Cu2GeTe3 (Cm), B substituting for Ge, 1 in 5; optPBE-vdW; average DOS within approximately ±0.4 eV of the Fermi level 0.269 states/eV per atom
Au5Ga2Ge2 (C2/m, monoclinic), Si(Ga), 1 in 6; DFT-HSE06; average DOS within approximately ±0.4 eV of the Fermi level 0.314 states/eV per atom
SrPt4Ge12 (Im-3, cubic), Si(Ge), 4.17% Si; r²SCAN+SOC; average DOS within approximately ±0.4 eV of the Fermi level 0.465 states/eV per atom
IrPd3Ni4Si8 (Cm, monoclinic), neutral H(i), 32-atom cell; vdW-DF-C09; average DOS within approximately ±0.4 eV of the Fermi level 0.298 states/eV per atom
VB (vanadium monoboride) (I41/amd, tetragonal); r²SCAN+D3(BJ); average DOS within approximately ±0.4 eV of the Fermi level 0.338 states/eV per atom
NbPt12Al3 (P4/mmm, tetragonal); HISS; average DOS within approximately ±0.4 eV of the Fermi level 0.342 states/eV per atom
Co4Ni2Cu (P3m1, trigonal), Ru(Co) (site 6 of 8), 4.17% Ru; DFT-r2SCAN; average DOS within approximately ±0.4 eV of the Fermi level 0.828 states/eV per atom; spin polarisation in the vicinity of the Fermi level -62.12 %; total magnetization of the cell 50.97 μB; maximum site-projected spin moment 1.994 μB
ZrSn3Se8 (P-1), Cl substituting for Se (site 1 of 4), 1 in 16; rVV10; average DOS within approximately ±0.4 eV of the Fermi level 0.234 states/eV per atom